Calculations on ZnEt2 adsorbed on bare β-Si3N4(0001) (coverage 0.67 per nm², intact) with r2SCAN+rVV10 (remark: the surface is metastable, as it has a lower form; at best metastable, as a reacted form is lower in r2SCAN+rVV10) yield a slab deformation energy of 0.12 eV, an E_def(adsorbate) of 0.19 eV, an E_int between the deformed adsorbate and surface of -1.02 eV and a change in nonlocal dispersion energy on adsorption of -0.23 eV.
Calculations on the reaction PH2* → PH* + H* (decomposition of an adsorbed fragment; the group's H moves to a surface Ge atom that is two bonds from its site, and its P atom bonds to a surface Ge atom that is two bonds from its site) at the two atoms of one dimer (Ge-PH2 and Ge-H) on Ge monolayer on Si(001)-(2×1), bare except at the reaction site (2.36 nm² supercell) with r2SCAN+rVV10 (remark: a state with two lone dangling bonds may have a lower, spin-polarized form) yield a d_H-Ge (new bond, final state) of 1.53 Å and a d_P-Ge (new bond, final state) of 2.46 Å.
With transition-state theory on rev-vdW-DF2//r2SCAN+rVV10 (no better than guessing on published processes), we obtain for the initial uptake of Mo(CO)6 after the inhibitor butyl(dimethylamino)dimethylsilane (100 Pa; a layer with a one-molecule gap in each cell wherever it stays) on clean (110) surface of molybdenum in comparison with amorphous SiO2 bearing 4.1 OH per square nanometer (gas-phase precursor at a pressure of 10 Pa) (remark: this method missed its lab check on sticking probabilities; first steps on ideal surfaces, not a film's selectivity; one patch of a glass that a learned potential made; the slab has a lower form; this approach missed its lab check on selectivity; uptake on Mo(110) may be too high; uptake on SiO2 is rough) a log10 of the ratio of the uptake rate on Mo(110) to that on SiO2 at 150 °C of 16.4, a log10 of the ratio of the uptake rate on Mo(110) to that on SiO2 at 250 °C of 14.0 and a log10 of the ratio of the uptake rate on Mo(110) to that on SiO2 at 350 °C of 12.4.
Calculations on the gas-phase ion-pair formation e⁻ + GaH3(NCMe) → GaH3⁻ + MeCN⁺ + e⁻ (NCMe: acetonitrile) with CCSD(T)//ωB97X-D3(BJ) (remark: not checked against measurements) yield a thermochemical threshold at 0 K of 12.43 eV.